Simulation summary

When a Sb atom (in C2H6O2Sb; bonded to 2 O, and to O of the surface) of the adsorbed product of the step O-Sb(OEt)2* + H2O → O-Sb(OH)(OEt)* + EtOH (earlier: Sb(OEt)3 binds at O-H and loses OEt as EtOH) on α-cristobalite SiO2(101) with 4.9 single silanols per nm² (coverage 0.61 per nm²) is calculated with PBEsol ΔSCF on r2SCAN+rVV10 geometries (remark: its lab check passed, but had no case like this; its calibration, in a metal, may not carry over; the product may have lower forms; less sure, as electrons probably drifted into a level that the hole pulls down), the core-level Sb 3d5/2 binding energy (from the vacuum level of the adsorbate-free surface, calibrated to one measured line) is 536.72 eV.